Calculated properties

DFT (r2SCAN) predicts that Y5HfN6 [C2/m, #12] (at 10 GPa) has a maximum first-shell N–neighbour separation r_max of 2.476 Å and a relative volume change of -4.748 %.
HSE06+D3 predicts that C10H7F2N3O [P-1] has a maximum first-shell N–neighbour separation r_max of 1.434 Å.
HSE06+D3 predicts that C2H12Ga2N2 [P21/c] (at 1 GPa) has a maximum first-shell N–neighbour separation r_max of 1.020 Å and a relative volume change of -7.925 %.
HSE06+D3 gives C6H18N8O6S2 [P-1, #2] a maximum first-shell N–neighbour separation r_max of 1.026 Å.
DFT (r2SCAN) gives HfZr2N [Cmc21, #36] (-3% biaxial strain in the (010) plane) a maximum first-shell N–neighbour separation r_max of 2.343 Å and a strain along the (010) plane normal of 2.261 %.
r²SCAN+D3(BJ) gives C6H4ClNO [P21] (+1% biaxial strain in the (100) plane) a maximum first-shell N–neighbour separation r_max of 1.220 Å and a strain along the (100) plane normal of -0.572 %.
r²SCAN+D3(BJ) gives C12H10Cl2HgN2O4 [P-1, #2] (at 0.5 GPa) a maximum first-shell N–neighbour separation r_max of 1.337 Å and a relative volume change of -2.990 %.
DFT (r2SCAN) gives BaSrNH [Cm] (-1% biaxial strain in the (010) plane) a maximum first-shell N–neighbour separation r_max of 2.734 Å and a strain along the (010) plane normal of 0.526 %.
DFT (r2SCAN) predicts that Y8ON [C2, #5] (+1.5% biaxial strain in the (010) plane) has a maximum first-shell N–neighbour separation r_max of 2.197 Å and a strain along the (010) plane normal of -1.696 %.
hybrid DFT (HSE06) predicts that Ca4N2Se [Cmcm] (at 15 GPa) has a maximum first-shell N–neighbour separation r_max of 2.486 Å and a relative volume change of -14.85 %.
DFT (r2SCAN) gives ordered Sc0.75In0.25N [C2/c, #15] (+1.5% biaxial strain in the (001) plane) a maximum first-shell N–neighbour separation r_max of 2.349 Å and a strain along the (001) plane normal of -0.680 %.
DFT (r2SCAN) gives marcasite rhodium pernitride (+1.6% uniaxial strain along [010]) a maximum first-shell N–neighbour separation r_max of 1.304 Å and a mean strain normal to the load axis of -0.228 %.
DFT (PBEsol) predicts that LaMn2Si2N [Cmmm, #65] (-0.5% uniaxial strain along [100]) has a maximum first-shell N–neighbour separation r_max of 1.971 Å and a mean strain normal to the load axis of 0.097 %.
r²SCAN+D3(BJ) predicts that C6N6O3 [P21/c, #14] has a maximum first-shell N–neighbour separation r_max of 1.377 Å.
HSE06+D3 predicts that C5H5ClIN [P21/m, #11] (-1.5% uniaxial strain along [001]) has a maximum first-shell N–neighbour separation r_max of 1.047 Å.